Computed values

Q: What does HSE06 with charged-cell correction give for 10^20.1 cm⁻³ Al-doped 4H-SiC from growth at 2050 °C and anion share 1?
A: The acceptor ionisation energy is 0.213 eV.

Q: What does VASP (PBEsol) give for CuGaSe2, doped with 10^16.5 cm⁻³ Be, grown at 350 °C with anion share 1 and copper share 1?
A: The acceptor ionisation energy is 0.0408 eV, the common logarithm of the compensating charge per cubic centimetre is 16.84 and the thermodynamic supersaturation is -0.364 eV.

Q: What does HSE06 with charged-cell correction give for MoS2, doped with 10^20.51 cm⁻³ Nb, grown at 1100 °C with anion share 0.7?
A: The acceptor ionisation energy is 0.167 eV.

Q: What does VASP (PBEsol with hybrid band edges) give for cubic GaN doped with magnesium to a concentration of 10^16 cm⁻³ and annealed at 615 °C after growth at 1000 °C, anion share 1 and a hydrogen pressure of 10^−1 bar (remark: hydrogen from H2 or its compound with the anion, whichever gives it the lower chemical potential)?
A: The acceptor ionisation energy is 0.127 eV.

Task: estimate the HSE (33% exact exchange) result for SnO, doped with 10^18.8 cm⁻³ Na, grown at 500 °C with anion share 1.
Answer: acceptor ionisation energy 0.0606 eV

Task: estimate the VASP (PBEsol) result for a solid solution of 15 mol% AlN in GaN, Mg-doped at a level of 10^16.7 cm⁻³, grown under hydrogen (10^−2 bar, 1050 °C, anion share 0.9) and thermally annealed at 800 °C (remark: hydrogen from H2 or its compound with the anion, whichever gives it the lower chemical potential).
Answer: acceptor ionisation energy 0.223 eV

Q: What does HSE (33% exact exchange) give for (Na, Sb)-codoped SnS (10^20.4 and 10^20.5 cm⁻³, respectively) grown at 700 °C with anion share 1 under a hydrogen partial pressure of 10^−2.5 bar and post-annealed at 275 °C (remark: hydrogen from H2 or its compound with the anion, whichever gives it the lower chemical potential)?
A: The acceptor ionisation energy is 0.00140 eV.

Q: What does HSE (25% exact exchange, 33% in cubic BN) give for a crystal of BAs with beryllium doping of 10^19.42 per cm³, thermally annealed at 575 °C following 775 °C growth at anion share 0.5 under hydrogen at 10^−3 bar?
A: The acceptor ionisation energy is 0.0488 eV.